DFT results

Crystal & Case & Method & Remark & Result \\
\hline
HCl/Si(100) at a coverage of 3.4 HCl per nm² (starting from the clean p(2×2) buckled-dimer surface) & recoil ejection of H from the surface, 1.18 nm² slab at 0 K, H launched along the outward normal from 0.52 Å below the top atom, 1 bond to substrate Si & PBEsol on r2SCAN geometries & the same calculation in r2SCAN missed its lab check on differences between elements' cohesive energies & ΔE for removal of neutral H to infinity (all atoms frozen) 3.52 eV \\
m-HfO$_{2}$($\bar{1}$11) surface, modified from bare by replacing O with 2 Cl (5.3 nm⁻²) & recoil ejection of HfCl3 from the surface, entire HfCl$_{3}$ fragment knocked perpendicularly away from the surface, initially held by 3 Hf–Cl bonds with its Hf atom 1.59 Å lower than the highest atom, lateral cell area 1.31 nm², 0 K & HSE06 on r2SCAN geometries & not checked against measurements & unrelaxed removal energy of neutral HfCl$_{3}$ (all atoms fixed) 6.36 eV \\
initially bare cubic TaN(100), then modified (added Cl: 5.2 per nm²) & recoil ejection of Cl from the surface, Cl recoil perpendicular to and away from the surface, outermost site, 1 Cl–Ta surface bond, cell area 0.77 nm², 0 K & r2SCAN+rVV10 on r2SCAN geometries & not checked against measurements; r2SCAN probably overstates the slab's magnetism & ΔE for removal of neutral Cl to infinity (all atoms frozen) 4.60 eV \\
rearranged form of fluorinated β-Ga2O3(010), with terminal F and bridging F & recoil ejection of F from the surface, T = 0 K, cell area A = 1.37 nm², outward recoil ⊥ surface, F bound to 2 substrate Ga atoms, height −0.31 Å relative to the topmost atom & PBEsol on r2SCAN geometries & not checked against measurements & ΔE for removal of neutral F to infinity (all atoms frozen) 6.41 eV \\